Calculated properties

With r2SCAN, we obtain for orthorhombic ReMgB4 (#55) a mass per unit volume of 7.33 g/cc, an energy relative to competing phases of 98 meV/atom, a cohesion energy of 5.89 eV atom⁻¹ and a density of states at the Fermi level of 0.26 per eV per atom.
With r2SCAN, we obtain for tetragonal Zn4P2BrCl (#121) a mass per unit volume of 4.06 g/cc, an energy relative to competing phases of 21 meV/atom and a cohesion energy of 2.52 eV atom⁻¹.
Calculations on rhombohedral Al3GaO6 (#146) with r2SCAN yield a mass per unit volume of 4.67 g/cc, an energy relative to competing phases of 10 meV/atom and a cohesion energy of 6.05 eV atom⁻¹.
With r2SCAN, we obtain for rhombohedral CuAgO2 (#166) a mass per unit volume of 7.22 g/cc, an energy relative to competing phases of -48 meV/atom and a cohesion energy of 3.62 eV atom⁻¹.
Calculations on InSnTe2 (R-3m) with r2SCAN+rVV10 yield a mass per unit volume of 6.62 g/cc, an energy relative to competing phases of 40 meV/atom, a cohesion energy of 3.10 eV atom⁻¹ and a density of states at the Fermi level of 0.43 per eV per atom.
With r2SCAN, we obtain for LiHfW3S8 (P63/mmc) a mass per unit volume of 6.80 g/cc, an energy relative to competing phases of 91 meV/atom, a cohesion energy of 5.36 eV atom⁻¹ and a density of states at the Fermi level of 0.35 per eV per atom.
Calculations on orthorhombic TiSm2O5 with HSE06 yield a mass per unit volume of 6.27 g/cc and an energy relative to competing phases of -35 meV/atom.
Calculations on CoFe2O4 (P4122) with r2SCAN+U yield a mass per unit volume of 5.26 g/cc and an energy relative to competing phases of -34 meV/atom. In experiments on CoFe2O4 (spinel, Fd-3m), the density is 5.29 g/cm³ (X-ray density).